Calculated properties

hexagonal La2O3 in P-3m1, La-site Ge, charge 0, spin 1/2, about C3v symmetry, nucleus: La with 7 O at 2.35 to 2.67 Å, 3.48 Å from the atom with the most spin, mean of 3 alike by DD-PBE0 on HSE06 geometries (remark: this charge is never the stable one; the isotropic part lacks core polarization) → ¹³⁹La isotropic hyperfine coupling constant 16.1 MHz, anisotropic ¹³⁹La hyperfine coupling constant b (A∥ = a + 2b) 0.69 MHz